[mBEEF] intermetallic Mg8Al (I4/mmm): heat of formation = 0.02 eV/atom
[r2SCAN meta-GGA] intermetallic Ti5Au7 (C2/m): heat of formation = -0.44 eV/atom
[rev-vdW-DF2] CrSb2Se6 (R3): heat of formation = -0.16 eV/atom
[GGA-PBEsol] AlGaMgS3Se (Cm): heat of formation = -0.99 eV/atom
[GGA-PBEsol] intermetallic WPt3 (Pm-3n): heat of formation = -0.13 eV/atom
[DFT-LDA] ZrO2 (Pbca) (remark: doubtful: it includes the strain energy of another functional's geometry): heat of formation = -3.79 eV/atom [measured: ZrO2 (α, monoclinic, P21/c): formation enthalpy = -263.04 kcal/mol (single crystal, 298.15 K)]
[GGA-PBEsol] beryllium nickel palladium oxide (Be2NiPdO6) (R3) (remark: doubtful: it relaxed to a cell whose proportions differ from the given one's by over 8%): heat of formation = -1.29 eV/atom
[GGA-PBEsol] calcium lanthanum cobalt silicide (CaLaCo2Si4) (Amm2): heat of formation = -0.68 eV/atom
[rVV10] C3H7NO2Te (P212121): heat of formation = -0.39 eV/atom
[r2SCAN meta-GGA] Mg4Sc2N (I4/mmm): heat of formation = -0.15 eV/atom
[PET-OMat-S (machine-learned potential)] intermetallic Co3Ni3Pt2 (Pmmm): heat of formation = -0.07 eV/atom
[HSE06 hybrid DFT] rubidium silver niobium oxide (Rb2AgNbO4) (I-42m): heat of formation = -1.87 eV/atom
[SevenNet-0+D3(BJ) (machine-learned potential)] Ba3Sc4O9 (R-3) (remark: doubtful): heat of formation = -3.37 eV/atom
[DFT-LDA] Cd4Se2SnTe3 (R3m) (remark: doubtful: it includes the strain energy of another functional's geometry): heat of formation = -0.32 eV/atom
[r2SCAN meta-GGA] Ag5Ge (R32): heat of formation = 0.09 eV/atom
[HSE06 hybrid DFT] AlGe2O6Ta (R-3), R-3-ordered, unlike-pair fraction 0% (remark: doubtful: it includes the strain energy of another functional's geometry): heat of formation = -2.06 eV/atom
[r2SCAN meta-GGA] TiTeSe4O12 (P-1): heat of formation = -1.24 eV/atom
[GGA-PBEsol] Mg4Hf4Cu3AgCd4 (P-43m): heat of formation = -0.04 eV/atom
[DFT-LDA] tungsten silver oxide (W3AgO8) (C2/m) (remark: doubtful: it includes the strain energy of another functional's geometry): heat of formation = -1.94 eV/atom
[PET-OMat-S (machine-learned potential)] intermetallic Cu4Ga (I-42m): heat of formation = 0.19 eV/atom
[MACE-MPA-0 (machine-learned potential)] sodium lithium strontium phosphide (Na2Li2SrP2) (R-3m): heat of formation = -0.68 eV/atom
[HSE06+D3(BJ)] niobium tin sulfide (NbSn2S6) (C2/m) (remark: doubtful: it includes the strain energy of another functional's geometry): heat of formation = -0.72 eV/atom
[HSE06 hybrid DFT] intermetallic Cu3Fe7Ni2Pd2 (P4mm) (remark: doubtful: it includes the strain energy of another functional's geometry): heat of formation = -0.05 eV/atom
[PET-OMat-S (machine-learned potential)] intermetallic Li4Zn5 (I4/mmm): heat of formation = -0.17 eV/atom
[mBEEF] Pb4SSe2Te (P2/m) (remark: doubtful: it includes the strain energy of another functional's geometry): heat of formation = -0.48 eV/atom
[PET-MAD-S 1.6 (machine-learned potential)] CNNbY (P-6m2): heat of formation = -1.07 eV/atom
[PET-OMAD-S (machine-learned potential)] intermetallic BaZnHgGa2 (Imm2): heat of formation = -0.38 eV/atom
[r2SCAN meta-GGA] nickel cobalt silicide (Ni6CoSi7) (P4/mmm): heat of formation = -0.25 eV/atom
[DFT-LDA] strontium tantalum chloride (SrTaCl7) (P21/m) (remark: doubtful: it includes the strain energy of another functional's geometry): heat of formation = -1.95 eV/atom
[GGA-PBEsol] LaPtSbO6 (P312): heat of formation = -1.89 eV/atom
[rev-vdW-DF2] AsBr4Rb (C2) (remark: doubtful: it includes the strain energy of another functional's geometry): heat of formation = -1.14 eV/atom
[PET-OMAD-S (machine-learned potential)] Au3In3S3SeTe2 (Cm): heat of formation = -0.17 eV/atom